tetragonal La2PbS4 (I-42d) by PBE -> calculated band gap 2.2 eV
WC-type niobium nitride (P-6m2) by optB88-vdW -> lowest optical phonon at the zone centre (negative if imaginary) 515.7 cm⁻¹